Calculations on Rb₃TeF (space group Pm-3m, cubic) (+2% equibiaxial strain in (001)) with r²SCAN yield an energy relative to the unstrained structure of 3.700 meV atom⁻¹ and a ⟨σ∥⟩ (tension positive) of 0.841 GPa. With PET-OMAD-S+D3(BJ) (machine-learned potential), we obtain for SrSe (space group P63/mmc) a Tr(κL)/3 at 300 K of 7.055 W/m·K, a 300 K lattice thermal conductivity (LTC) transverse to the c axis of 6.753 W/m·K, a κL along the c axis at 300 K of 7.660 W/m·K and a direction-averaged lattice contribution to the thermal conductivity at 300 K with every element isotopically pure of 7.281 W/m·K. Calculations on In2GaAlSe4 (space group C2) (+4.5% biaxial strain in the (001) plane) with HISS yield a computed VBM–CBM gap of 2.11 eV. Calculations on B4AsP3 (space group P-43m) with AM05 yield an E_f of -0.32 eV per atom. With LDA, we obtain for Sr2Ca2I3Br5 (space group Cm) an orientationally averaged effective hole mass (harmonic average) of 0.689 m0. Calculations on Y₆AlGaSe₄ (space group C2/m, monoclinic) (+1.5% equibiaxial strain in (001)) with r²SCAN yield a longest center-to-vertex distance in the Al coordination polyhedron of 2.979 Å and a strain component in the direction normal to (001) of -1.404 %. With PET-OMat-S (machine-learned potential), we obtain for Na2TlBiIBr5 (space group P1) a transverse acoustic velocity vT in polycrystalline form of 1.031 km/s and a ΘD (elastic) of 103.5 K. With BEEF-vdW, we obtain for LaBiRuAlO6 (space group R3) (at 12 GPa) a computed VBM–CBM gap of 0.00 eV.